First-principles data

compound; symmetry; system; method; remark; result
zinc-blende aluminum arsenide; -; P_{Al} defect, charge state +2; DFT-PBEsol; -; "distance between P and its 4 nearest As neighbours 2.39 Å; P–As bond-stretching force constant (4 nearest As neighbours) 4.9 eV/Å²"
cubic diamond (carbon); -; Li_{C} defect, ground-state configuration in each charge state; DFT-r2SCAN; -; "lowest principal value of the force dipole tensor at defect charge q = -1, Fermi level at the top of the valence band (positive when it dilates the crystal) 10.9 eV; second-largest principal value of the elastic dipole tensor Pij at q = -1 with the Fermi level at the valence band edge (positive sign for expansion) 12.6 eV; maximum principal elastic dipole, charge -1, EF − E_VBM = 0 (positive for expansion) 23.5 eV"
hydroxylated α-Al₂O₃ (0001) facet with bridge-bonded OH at a surface concentration of 15.3/nm²; -; P atom (bonded to 5 F, and to O of the surface) of intact adsorbed PF5, surface coverage 0.73 nm⁻²; PBEsol ΔSCF on r2SCAN+rVV10 geometries; "not checked against measurements; at best metastable, as a reacted form is lower; a bond of the surface opens"; XPS chemical shift of P 2p3/2 vs. P bonded to 5 F in PF₅(g) -3.72 eV
alpha-quartz SiO2; P3221; interstitial Ag, net spin 0 μB at charge +1 and 1 μB at charge 0; DD-r2SCAN; "one charge is never the lowest (negative U); such values missed their lab check"; "vertical photoluminescence energy for electron capture at charge +1 1.07 eV; vertical optical ionization energy, electron to the conduction band, initial charge state 0 5.10 eV; photon energy of vertical emission on hole capture at charge 0, if radiative 5.48 eV; vertical excitation energy from the VBM to the defect level, initial charge state +1 9.51 eV"
gaseous Zn(OSiMe3); -; name: (trimethylsiloxo)zinc; ωB97M-V//ωB97X-D3(BJ); not checked against measurements; "vertical ionisation energy (VIE) 8.58 eV; adiabatic ionization energy (rearranged cation) 6.01 eV; EA_v 1.69 eV; AEA 1.97 eV; vertical detachment energy (VDE) of the anion 2.37 eV"
individual Ne atom on a defect-free, free-standing trigonal prismatic (1H) TaS₂ monolayer; -; -; transition-state theory on rev-vdW-DF2; "not checked against measurements; rough, by a factor of ten or more; no tunnelling"; "log10(k/s⁻¹) for crossing the permeation barrier, per pore, from the gas at 1 bar and 25 °C -86.5; log10(A/s⁻¹) for barrier crossing through the sheet, per pore, from the gas at 1 bar and 25 °C 5.4; log10(k/s⁻¹) for crossing the permeation barrier, per pore, from the gas at 1 bar and 400 °C -35.0; log10(A/s⁻¹) for barrier crossing through the sheet, per pore, from the gas at 1 bar and 400 °C 5.7"
gaseous SiMe3Cl⁺; -; doublet, cation of: chlorotrimethylsilane; ωB97X-D3(BJ); -; "maximum Hirshfeld spin population on a single CH3 ligand 0.65; Hirshfeld atomic spin population of chlorine 0.09"
H-terminated Si(111) (one H per surface Si atom); -; etch step (*Si)GeBr3 + HF(g) + H2O(g) → *SiH + GeBr3F(g) + H2O(g) (HF breaking the last Ge-Si back bond, with H2O as the proton's relay), periodic slab with a lateral area of 1.15 nm²; r2SCAN+rVV10; its k-points omit Γ, so the gap may be too wide; "theoretical Eg of the thin slab before reaction, surface states included 1.43 eV; theoretical energy gap Eg of the thin slab with its surface states at the transition state 0.81 eV; theoretical gap between the highest occupied and lowest unoccupied levels of the thin slab, surface states included, after the step and loss of any gaseous product 1.43 eV"